First-principles data

CaGa3Ir (I4mm, no. 107), neutral Ca-on-Ga antisite (8-fold site), 25-atom supercell, referenced to the pure elements / OFR2 (remark: doubtful: it includes the strain energy of another functional's geometry) / defect formation energy 0.80 eV
Al5AsN4 (Cm, no. 8), neutral Al monovacancy (next to 4 N), 30-atom supercell, referenced to the pure elements / SevenNet-0 (machine-learned potential) / defect formation energy 4.38 eV
GaAl6N3P4 (R3m), neutral N vacancy (next to 3 Al and 1 Ga), 42-atom cell, from the pure elements / GGA-PBEsol / defect formation energy 3.10 eV
Al3As5Ga3Sb (Pm, no. 6), neutral Al monovacancy (site 2 of 3), 24-atom supercell, referenced to the pure elements / GGA-PBEsol (remark: doubtful) / defect formation energy 2.26 eV
MnV3 (Pm-3n, no. 223), neutral Mn monovacancy, supercell of 32 atoms, under vanadium-rich conditions / GGA-PBEsol / defect formation energy 2.73 eV
P2PtSc6Se3 (P-1, no. 2), neutral Pt-on-P antisite, 36-atom supercell, referenced to the pure elements / HSE (remark: doubtful: it includes the strain energy of another functional's geometry) / defect formation energy 1.18 eV
PdRhTi4 (P4/mmm, no. 123), neutral Rh-on-Ti antisite (next to 4 Pd, 1 Rh and 9 Ti), 54-atom supercell, referenced to the pure elements / GGA-PBEsol / defect formation energy 0.00 eV
CsRbTe (P4/nmm, no. 129), neutral Rb-on-Cs antisite, 24-atom supercell, referenced to the pure elements / HSE (remark: doubtful: it includes the strain energy of another functional's geometry) / defect formation energy 0.07 eV